Relaxed structures from a DFT study of these cases:
- H2 adsorbed on a full inhibitor layer of butanoic acid (bound by nPrCOOH + OH* → C4H7O2* + H2O; 0.7 per nm²) on methylated amorphous SiO2 (a model of SiOCH), with 2.8 Si-CH3 and 1.4 OH per nm²
- the reaction C4H7O2* + H2 → nPrCOOH + H* at a full inhibitor layer of butanoic acid (bound by nPrCOOH + OH* → C4H7O2* + H2O; 0.7 per nm²) on methylated amorphous SiO2 (a model of SiOCH), with 2.8 Si-CH3 and 1.4 OH per nm²

They can include metastable forms and reference structures, such as a clean host or a free molecule. Learned potentials proposed many of the starting structures, and made any amorphous part.

A slab (C8H28O57Si29), relaxed in r2SCAN+rVV10 with the first 34 atoms held:
122
Lattice="12.0481 0 0 -0.1842 12.0409 0 0 0 27.5" pbc="T T F"
H 6.495 8.504 6
H 1.397 2.37 6.221
H 5.891 4.253 6.189
H 11.44 11.547 6.235
O 0.269 11.591 6.618
O 0.771 2.226 6.933
O 8.161 3.645 7.092
H 10.633 4.226 7.212
Si 6.606 3.958 7.436
Si 6.571 8.685 7.449
Si 0.771 0.764 7.654
O 7.192 10.182 7.743
H 2.94 4.14 7.884
Si 9.444 3.98 8.027
O 5.941 2.668 8.148
O 7.549 7.546 8.092
O 5.076 8.57 8.086
O 2.237 0.405 8.21
O 6.488 5.182 8.481
O 9.145 0.083 8.704
O 11.695 0.874 8.784
O 9.067 5.368 8.81
O 3.884 10.753 8.875
O 9.703 2.679 8.951
Si 7.654 6.183 8.968
Si 7.948 10.878 9
Si 3.326 0.06 9.347
Si 10.2 1.178 9.301
Si 4.285 9.267 9.312
O 8.806 9.659 9.647
O 2.968 8.441 9.835
O 6.863 11.426 10.101
O 5.329 9.28 10.562
O 2.308 11.819 10.685
Si 3.018 4.296 9.332
O 3.011 5.891 9.468
O 4.474 1.164 9.66
Si 5.366 2.513 9.667
O 4.389 3.748 9.99
O 1.811 3.591 10.156
O 7.305 6.453 10.518
Si 2.848 7.023 10.578
O 6.54 2.62 10.805
O 10.322 1.089 10.904
Si 9.197 9.478 11.216
O 1.403 6.788 11.283
O 11.731 3.262 11.539
O 10.67 10.02 11.506
O 4.132 7.033 11.582
Si 1.304 3.308 11.67
O 9.016 7.961 11.715
Si 7.088 11.467 11.715
Si 10.47 2.339 11.919
O 9.041 3.157 11.871
Si 4.969 8.399 11.92
Si 7.581 2.408 12.029
Si 7.673 7.085 11.951
Si 1.997 0.283 12.134
O 7.942 0.843 12.066
O 8.16 10.342 12.097
O 1.96 1.921 12.227
O 0.3 11.824 12.291
O 6.409 7.957 12.516
O 1.679 4.573 12.647
Si 1.149 6.121 12.745
O 5.855 11.287 12.743
Si 11.435 10.613 12.801
O 3.998 9.24 12.89
O 8.003 5.961 13.04
O 2.753 11.589 13.223
O 11.687 6.125 13.347
O 0.264 9.363 13.32
O 10.761 1.826 13.417
O 7.066 2.762 13.527
H 4.866 4.122 13.624
H 9.202 3.893 13.749
H 4.224 4.488 13.712
O 1.92 7.166 13.736
O 10.37 11.251 13.88
Si 3.348 10.276 13.964
Si 1.135 8.475 14.36
Si 5.945 11.263 14.408
Si 10.279 0.703 14.467
O 9.139 4.268 14.638
Si 8.493 5.773 14.583
H 7.04 9.132 14.684
H 8.259 10.396 14.731
O 8.757 1.029 14.846
O 6.21 0.744 14.934
Si 7.357 1.884 14.907
Si 11.305 6.468 14.931
O 2.283 9.469 14.891
O 9.714 6.793 14.968
C 7.251 10.14 15.045
O 4.515 10.737 14.958
O 0.976 0.045 15.177
H 2.76 1.964 15.231
H 6.206 5.537 15.431
O 0.067 7.831 15.395
H 11.404 4.145 15.729
C 7.098 6.084 15.736
H 6.858 7.149 15.719
O 11.103 0.956 15.886
C 0.376 0.683 16.006
H 0.887 5.006 15.994
C 11.846 5.093 16.032
H 7.209 10.13 16.137
H 4.201 2.067 16.225
C 3.116 2.162 16.244
C 7.205 2.803 16.488
H 2.866 3.196 16.497
H 6.334 3.459 16.486
H 8.09 3.387 16.722
H 7.343 5.817 16.764
H 2.822 0.171 17.008
H 11.567 5.294 17.068
C 2.504 1.189 17.244
C 0.982 1.242 17.259
H 7.054 2.058 17.273
H 0.607 2.262 17.39
H 0.562 0.664 18.09
H 2.869 1.412 18.25

A slab (C8H28O57Si29), relaxed in r2SCAN+rVV10 with the first 34 atoms held:
122
Lattice="12.0481 0 0 -0.1842 12.0409 0 0 0 27.5" pbc="T T F"
H 6.495 8.504 6
H 1.397 2.37 6.221
H 5.891 4.253 6.189
H 11.44 11.547 6.235
O 0.269 11.591 6.618
O 0.771 2.226 6.933
O 8.161 3.645 7.092
H 10.633 4.226 7.212
Si 6.606 3.958 7.436
Si 6.571 8.685 7.449
Si 0.771 0.764 7.654
O 7.192 10.182 7.743
H 2.94 4.14 7.884
Si 9.444 3.98 8.027
O 5.941 2.668 8.148
O 7.549 7.546 8.092
O 5.076 8.57 8.086
O 2.237 0.405 8.21
O 6.488 5.182 8.481
O 9.145 0.083 8.704
O 11.695 0.874 8.784
O 9.067 5.368 8.81
O 3.884 10.753 8.875
O 9.703 2.679 8.951
Si 7.654 6.183 8.968
Si 7.948 10.878 9
Si 3.326 0.06 9.347
Si 10.2 1.178 9.301
Si 4.285 9.267 9.312
O 8.806 9.659 9.647
O 2.968 8.441 9.835
O 6.863 11.426 10.101
O 5.329 9.28 10.562
O 2.308 11.819 10.685
Si 3.017 4.296 9.332
O 3.01 5.89 9.469
O 4.474 1.164 9.66
Si 5.366 2.513 9.667
O 4.388 3.747 9.991
O 1.81 3.589 10.156
O 7.305 6.456 10.517
Si 2.849 7.023 10.579
O 6.542 2.621 10.801
O 10.322 1.091 10.905
Si 9.198 9.479 11.216
O 1.405 6.788 11.287
O 11.732 3.263 11.544
O 10.671 10.022 11.505
O 4.134 7.032 11.582
Si 1.306 3.308 11.672
O 9.017 7.963 11.715
Si 7.088 11.467 11.715
Si 10.47 2.339 11.921
O 9.041 3.157 11.875
Si 4.971 8.399 11.92
Si 7.578 2.41 12.03
Si 7.675 7.087 11.95
Si 1.997 0.281 12.135
O 7.938 0.845 12.069
O 8.162 10.344 12.096
O 1.96 1.92 12.227
O 0.3 11.824 12.295
O 6.411 7.958 12.517
O 1.688 4.571 12.647
O 5.855 11.282 12.742
Si 1.155 6.118 12.75
Si 11.433 10.613 12.803
O 3.997 9.238 12.89
O 8.008 5.96 13.034
O 2.752 11.589 13.224
O 0.259 9.362 13.325
O 10.761 1.825 13.418
O 11.694 6.115 13.355
O 7.058 2.767 13.526
H 9.204 3.888 13.738
O 1.922 7.168 13.739
O 10.364 11.252 13.878
Si 3.348 10.274 13.964
Si 1.134 8.474 14.362
Si 5.946 11.261 14.407
Si 10.274 0.703 14.467
O 9.15 4.265 14.627
Si 8.499 5.767 14.576
H 7.024 9.128 14.722
H 8.256 10.379 14.694
O 8.754 1.037 14.849
O 6.209 0.743 14.929
Si 7.349 1.888 14.904
Si 11.306 6.465 14.936
O 2.283 9.468 14.892
O 9.715 6.789 14.968
C 7.256 10.144 15.046
O 4.516 10.735 14.958
O 0.966 0.023 15.183
H 2.822 1.853 15.282
H 6.217 5.49 15.422
O 0.068 7.828 15.398
H 11.391 4.147 15.748
C 7.095 6.063 15.723
H 6.83 7.122 15.692
O 11.099 0.948 15.888
C 0.369 0.661 16.014
H 0.879 5.001 16.015
C 11.839 5.095 16.047
H 7.246 10.168 16.138
H 4.24 1.914 16.314
C 3.158 2.043 16.304
C 7.189 2.803 16.484
H 2.933 3.085 16.549
H 6.268 3.385 16.515
H 8.032 3.454 16.687
H 7.342 5.814 16.755
H 2.776 0.064 17.059
H 11.554 5.303 17.081
C 2.491 1.093 17.291
C 0.972 1.203 17.275
H 7.13 2.052 17.276
H 0.636 2.238 17.391
H 10.109 2.346 17.985
H 0.512 0.651 18.102
H 2.844 1.302 18.304
H 9.987 2.689 18.634

A slab (C8H26O57Si29), relaxed in r2SCAN+rVV10 with the first 34 atoms held:
120
Lattice="12.0481 0 0 -0.1842 12.0409 0 0 0 27.5" pbc="T T F"
H 6.495 8.504 6
H 1.397 2.37 6.221
H 5.891 4.253 6.189
H 11.44 11.547 6.235
O 0.269 11.591 6.618
O 0.771 2.226 6.933
O 8.161 3.645 7.092
H 10.633 4.226 7.212
Si 6.606 3.958 7.436
Si 6.571 8.685 7.449
Si 0.771 0.764 7.654
O 7.192 10.182 7.743
H 2.94 4.14 7.884
Si 9.444 3.98 8.027
O 5.941 2.668 8.148
O 7.549 7.546 8.092
O 5.076 8.57 8.086
O 2.237 0.405 8.21
O 6.488 5.182 8.481
O 9.145 0.083 8.704
O 11.695 0.874 8.784
O 9.067 5.368 8.81
O 3.884 10.753 8.875
O 9.703 2.679 8.951
Si 7.654 6.183 8.968
Si 7.948 10.878 9
Si 3.326 0.06 9.347
Si 10.2 1.178 9.301
Si 4.285 9.267 9.312
O 8.806 9.659 9.647
O 2.968 8.441 9.835
O 6.863 11.426 10.101
O 5.329 9.28 10.562
O 2.308 11.819 10.685
Si 3.019 4.303 9.332
O 3.016 5.897 9.472
O 4.471 1.164 9.661
Si 5.367 2.513 9.67
O 4.387 3.747 9.989
O 1.806 3.607 10.154
O 7.304 6.462 10.515
Si 2.847 7.026 10.586
O 6.531 2.612 10.818
O 10.33 1.094 10.903
Si 9.207 9.475 11.209
O 1.406 6.792 11.296
O 11.727 3.275 11.537
O 10.691 10.018 11.462
O 4.133 7.037 11.589
Si 1.299 3.328 11.669
O 9.022 7.961 11.715
Si 7.101 11.465 11.714
Si 10.462 2.352 11.914
O 9.032 3.165 11.851
Si 4.971 8.403 11.919
Si 7.581 2.407 12.04
Si 7.675 7.088 11.951
Si 2.005 0.297 12.131
O 7.949 0.842 12.074
O 8.181 10.345 12.091
O 1.961 1.933 12.208
O 0.315 11.836 12.348
O 6.411 7.966 12.515
O 1.686 4.582 12.652
O 5.871 11.269 12.743
Si 1.153 6.133 12.766
Si 11.424 10.604 12.775
O 3.986 9.26 12.868
O 7.997 5.957 13.032
O 0.253 9.365 13.311
O 2.739 11.628 13.263
O 10.741 1.847 13.411
O 11.693 6.12 13.368
O 7.089 2.75 13.547
O 1.917 7.194 13.747
H 9.222 3.895 13.767
O 10.344 11.263 13.81
Si 3.357 10.286 13.956
Si 1.118 8.497 14.376
Si 5.978 11.237 14.408
Si 10.315 0.699 14.463
O 9.141 4.28 14.649
Si 8.486 5.779 14.578
H 7.09 9.104 14.65
H 1.735 1.765 14.815
H 8.287 10.384 14.761
O 6.269 0.713 14.936
O 8.818 1.057 14.916
Si 7.392 1.878 14.932
Si 11.287 6.486 14.945
O 9.696 6.815 14.946
O 2.272 9.508 14.88
O 4.532 10.735 14.947
C 7.274 10.105 15.041
H 6.21 5.48 15.425
O 0.055 7.843 15.398
O 11.342 0.872 15.732
H 3.516 3.276 15.663
C 7.078 6.07 15.72
H 6.796 7.124 15.681
H 4.008 1.591 15.85
H 11.382 4.175 15.789
C 1.861 1.899 15.892
H 0.841 5.066 16.094
C 11.798 5.136 16.084
H 7.209 10.067 16.131
C 3.288 2.342 16.182
H 1.152 2.675 16.185
C 0.028 12.006 16.192
O 11.836 10.831 16.251
C 7.186 2.793 16.506
H 6.257 3.363 16.515
H 2.095 11.879 16.472
C 1.509 0.601 16.61
H 8.018 3.454 16.728
H 7.327 5.834 16.755
H 11.477 5.358 17.105
H 7.115 2.041 17.296
H 3.443 2.505 17.252
H 1.448 0.769 17.692

A slab (C4H20O55Si29), relaxed in r2SCAN+rVV10 with the first 34 atoms held:
108
Lattice="12.0481 0 0 -0.1842 12.0409 0 0 0 27.5" pbc="T T F"
H 6.495 8.504 6
H 1.397 2.37 6.221
H 5.891 4.253 6.189
H 11.44 11.547 6.235
O 0.269 11.591 6.618
O 0.771 2.226 6.933
O 8.161 3.645 7.092
H 10.633 4.226 7.212
Si 6.606 3.958 7.436
Si 6.571 8.685 7.449
Si 0.771 0.764 7.654
O 7.192 10.182 7.743
H 2.94 4.14 7.884
Si 9.444 3.98 8.027
O 5.941 2.668 8.148
O 7.549 7.546 8.092
O 5.076 8.57 8.086
O 2.237 0.405 8.21
O 6.488 5.182 8.481
O 9.145 0.083 8.704
O 11.695 0.874 8.784
O 9.067 5.368 8.81
O 3.884 10.753 8.875
O 9.703 2.679 8.951
Si 7.654 6.183 8.968
Si 7.948 10.878 9
Si 3.326 0.06 9.347
Si 10.2 1.178 9.301
Si 4.285 9.267 9.312
O 8.806 9.659 9.647
O 2.968 8.441 9.835
O 6.863 11.426 10.101
O 5.329 9.28 10.562
O 2.308 11.819 10.685
Si 3.015 4.298 9.331
O 3.009 5.892 9.471
O 4.473 1.164 9.662
Si 5.367 2.515 9.67
O 4.384 3.746 9.99
O 1.802 3.595 10.15
O 7.305 6.465 10.516
Si 2.849 7.024 10.582
O 6.537 2.628 10.81
O 10.325 1.087 10.904
Si 9.204 9.48 11.211
O 1.409 6.794 11.295
O 11.728 3.259 11.546
O 10.684 10.023 11.473
O 4.136 7.033 11.582
Si 1.3 3.314 11.667
O 9.018 7.967 11.72
Si 7.094 11.466 11.715
Si 10.469 2.33 11.93
O 9.043 3.153 11.875
Si 4.968 8.403 11.919
Si 7.579 2.412 12.037
Si 7.672 7.092 11.952
Si 2.006 0.293 12.133
O 7.933 0.847 12.062
O 8.182 10.354 12.096
O 1.966 1.927 12.215
O 0.315 11.829 12.332
O 6.409 7.968 12.517
O 1.688 4.573 12.643
O 5.866 11.264 12.744
Si 1.159 6.12 12.757
Si 11.441 10.595 12.778
O 3.974 9.25 12.868
O 7.996 5.962 13.034
O 0.286 9.346 13.274
O 2.736 11.617 13.261
O 10.765 1.809 13.42
O 11.699 6.124 13.359
O 7.075 2.757 13.54
H 9.21 3.893 13.736
O 1.933 7.165 13.749
O 10.41 11.222 13.882
Si 3.352 10.28 13.959
Si 1.137 8.476 14.347
Si 5.962 11.245 14.411
Si 10.318 0.683 14.498
O 9.172 4.281 14.62
Si 8.499 5.772 14.573
H 7.031 9.108 14.735
H 8.269 10.354 14.702
O 8.771 0.999 14.838
O 6.219 0.728 14.929
Si 7.374 1.86 14.909
Si 11.297 6.485 14.936
O 2.262 9.5 14.882
O 4.529 10.713 14.95
O 9.706 6.812 14.951
C 7.267 10.124 15.052
H 6.227 5.468 15.43
O 0.054 7.859 15.379
H 11.125 0.825 15.714
H 11.447 4.171 15.746
C 7.101 6.047 15.73
H 6.825 7.103 15.715
H 0.869 5.097 16.112
C 11.826 5.138 16.071
H 7.257 10.154 16.145
C 7.252 2.765 16.498
H 6.357 3.385 16.547
H 8.125 3.38 16.697
H 7.357 5.788 16.757
H 11.467 5.329 17.085
H 7.169 2.008 17.281
